DFT results

crystal & system & method & remark & result \\
\hline
the aqueous cleavage of the Si-N bond of Si(NH2)3-NHBH2 (a cluster model of SiBN) by water (helped by H3PO4) & 3 further explicit waters, etchant at 1 mol/L, associative path & PBE0-D3(BJ)/SMD//B3LYP-D4 & this method missed its lab check & G(reactant complex) − G(separated reactants) at 25 °C -20.7 kJ/mol; activation free energy from the separated reactants to the first transition state (Si–O bond formation) at 25 °C 0.0 kJ/mol; ΔG of the first intermediate (adduct) vs. separated reactants at 25 °C -25.9 kJ/mol; relative Gibbs energy of TS2 (2 H transfers, 25 °C, separated reactants = 0) -24.5 kJ/mol; Gibbs free energy of the second intermediate (adduct) relative to the separated reactants at 25 °C -71.7 kJ/mol; G_rel of the 3rd intermediate (adduct, T = 25 °C, zero at isolated reactants) -57.2 kJ/mol \\
4-atom Zn cluster on a free-standing MoS2 monolayer with 1/16 of the top-layer S atoms removed & putative global minimum, unreacted with the surface & HSE06+D3(BJ)//r²SCAN+rVV10 & the same calculation in r2SCAN+rVV10 missed its lab check; each separated part has a vacancy of its own & binding energy per atom relative to isolated adatoms (positive = bound) -0.48 eV; splitting energy into 2-atom + 2-atom adsorbed clusters -1.01 eV \\